Simulation summary

dielectric-dependent r²SCAN hybrid on r²SCAN geometries run on SiC [P63mc], interstitial B at the C core of the basal 90° Shockley partial, 4H polytype, Burgers vector 1/3⟨1-100⟩, line along ⟨11-20⟩, glide plane (0001), core structure: glide set, with the single-period reconstruction, one defect per 12.3 Å of line (remark: the same calculation in r2SCAN missed its lab check in Si; the clean core has a lower form, which was corrected for) finished: segregation energy from the bulk (charge state +1) to the dislocation core (charge state -1), Fermi level at mid-gap, sign chosen so that positive means attraction = 5.32 eV
HSE06 on r²SCAN geometries run on Si (silicon) [Fd-3m, #227], Si-site N at a perfect (undissociated) screw dislocation, Burgers vector 1/2⟨110⟩, line along ⟨110⟩, core structure: glide set, reconstructed with a double period, one defect per 15.4 Å of line (remark: the same calculation in r2SCAN missed its lab check; the clean core has a lower form, which was corrected for) finished: segregation energy to the dislocation for charge state 0, sign chosen so that positive means attraction = 1.59 eV, segregation energy to the dislocation for charge state +1, sign chosen so that positive means attraction = 1.41 eV
GGA-PBEsol run on Pt (platinum) [Fm-3m, #225], Pt-site Sb impurity at the 60° dislocation (b = 1/2⟨110⟩), 1/2⟨110⟩(111) slip system, dislocation line along ⟨110⟩, one defect every 8.3 Å along the dislocation (remark: the same calculation in r2SCAN missed its lab check in other metals) finished: Eb to the dislocation, positive if attractive = 0.74 eV
HSE06 on r²SCAN geometries run on BAs (boron arsenide) [F-43m, #216], beryllium interstitial at the As-core 30-degree Shockley partial, Burgers vector 1/6⟨112⟩, line along ⟨110⟩, glide plane (111), core structure: glide set, with its core atoms paired along the line, one defect per 13.5 Å of line (remark: the same calculation in r2SCAN missed its lab check in Si) finished: binding energy to the dislocation (positive = attractive) at a Fermi level 0.12 eV above the VBM = 0.60 eV, binding energy to the dislocation (positive = attractive) at a Fermi level 1.16 eV above the VBM = 2.93 eV
r²SCAN on PBEsol geometries run on Rh (metallic rhodium) [Fm-3m, #225], substitutional P on the Rh site at the 1/2⟨110⟩ edge dislocation, 1/2⟨110⟩(111) slip system, dislocation line along ⟨112⟩, one defect every 9.3 Å along the dislocation (remark: this method missed its lab check in other metals) finished: Eb to the dislocation, positive if attractive = 0.98 eV
HSE06 on r²SCAN geometries run on GaAs (gallium(III) arsenide) [F-43m, #216], Be substituting for Ga at the Ga-core Lomer edge dislocation, Burgers vector 1/2⟨110⟩, line along ⟨110⟩, glide plane (001), core structure: 5/7 ring, one defect per 16.0 Å of line (remark: the same calculation in r2SCAN missed its lab check in Si; may be much too strong, as the cell's other dislocations add to the shear; includes the potential of a charged line, which depends on the cell; the crystal between the cell's cores is strongly sheared) finished: binding energy to the dislocation (positive = attractive) at a Fermi level 0.28 eV above the VBM = 0.48 eV, binding energy to the dislocation (positive = attractive) at a Fermi level 0.69 eV above the VBM = -0.06 eV
dielectric-dependent r²SCAN hybrid on r²SCAN geometries run on AlN (aluminum nitride) [P6_3mc, #186], interstitial O at the threading screw (c-type) dislocation, Burgers vector b = [0001], ξ ∥ [0001], most stable core structure found, defect spacing of 10.0 Å along the dislocation line (remark: the same calculation in r2SCAN missed its lab check in Si) finished: segregation energy to the dislocation for charge state 0, sign chosen so that positive means attraction = 6.44 eV
r²SCAN run on ZnO [P63mc], interstitial Cu at the threading edge (a-type) dislocation, Burgers vector 1/3⟨11-20⟩, line along [0001], glide plane (1-100), core structure: 8 ring, one defect per 10.4 Å of line (remark: this method missed its lab check in Si) finished: segregation energy to the dislocation for charge state +1, sign chosen so that positive means attraction = 1.74 eV